First-principles data

Formula & Symmetry & System & Theory & Result \\
\hline
LiH2PO3 & No. 33 & - & r2SCAN & highest polar LO phonon frequency 2757 cm⁻¹ \\
Ca2Mg(BO3)2 & C2/m & - & r2SCAN & energy above hull (E_hull) 7 meV per atom; energy of cohesion 6.26 eV atom⁻¹; calculated density 3.24 g/cm^3 \\
Cd2SeS & P3m1 & electrons & r2SCAN + spin-orbit coupling & Seebeck coefficient at 600 K and a carrier concentration of 1e+18 cm⁻³ -329 uV/K; Seebeck coefficient at 600 K and a carrier concentration of 1e+19 cm⁻³ -151 uV/K; Seebeck coefficient at 600 K and a carrier concentration of 1e+20 cm⁻³ -48 uV/K \\
K2SrP4O12 & No. 82 & at 300 K & r2SCAN & a-axis lattice thermal conductivity of a single 100 nm grain 0.92 W/m-K; phonon thermal conductivity in the b direction inside one 100 nm grain 0.92 W/m-K; c-axis κ_ph within one 100 nm crystallite 0.71 W/m-K \\